{"compound": "Nb5V7O30", "space_group": "P2", "method": "r2SCAN+rVV10", "density ρ [g/cm³]": 4.09, "energy relative to competing phases [meV/atom]": 23, "cohesion energy [eV/atom]": 6.34}
{"compound": "CaNi4O8", "space_group": "R-3m, no. 166", "method": "r2SCAN+U+rVV10", "density ρ [g/cm³]": 4.37, "energy relative to competing phases [meV/atom]": 46}